{"formula": "Cd4Te3S", "sg": "Pm-3m", "xc": "r2SCAN", "formation energy from the elements [eV/atom]": -0.4}
{"formula": "ZrMoWN3", "sg": "Imm2, No. 44", "xc": "r2SCAN", "remark": "doubtful: it includes the strain energy of another functional's geometry", "formation energy from the elements [eV/atom]": -0.6}
{"formula": "TiCoPtZn", "sg": "I-4m2, No. 119", "xc": "r2SCAN", "remark": "doubtful: it includes the strain energy of another functional's geometry", "formation energy from the elements [eV/atom]": -0.6}
{"formula": "NbWMoSe6", "sg": "Cm, No. 8", "xc": "rev-vdW-DF2", "remark": "doubtful: it includes the strain energy of another functional's geometry", "formation energy from the elements [eV/atom]": -0.7}